r²SCAN on r²SCAN+rVV10 geometries predicts that an unsupported 4-cation-layer ZrO₂ (010) slab cleaved from the centrosymmetric orthorhombic Pbcn phase (indices based on a 5.0 × 5.6 × 5.2 Å unit cell, bare surfaces) (remark: not checked against measurements) has a bulk energy of the parent phase with respect to monoclinic P21/c bulk of 125.9 meV per cation.

r²SCAN+rVV10 predicts that an unsupported 4-cation-layer (111) slab cleaved from ferroelectric o-Hf₀.₅Zr₀.₅O₂ (Pca21) (polarization along the c axis, alternating Hf/Zr layers, bare surfaces) (remark: not checked against measurements) has a bulk energy of the parent phase with respect to monoclinic P21/c bulk of 38.7 meV per cation and a vacuum level offset ΔE_vac (positive polar face minus negative polar face) of -1.50 eV.